Computed values

formula  symmetry  method  result
F₅FeMn₂O  P-42₁m  DFT (r2SCAN)  volume 12.1 Å³ per atom
CaCdPb  P-62m  DFT (r2SCAN)  density 7.18 g/cm³; cohesive energy 2.50 eV/atom; states at Fermi level 0.18 per eV per atom
AlTiTaO6  P42nm  DFT (r2SCAN)  density 6.29 g/cm³; energy above competing phases 25 meV/atom; cohesive energy 6.92 eV/atom
KO₆V₃  C2/c  r2SCAN+U  net magnetic moment 0.00 μB per atom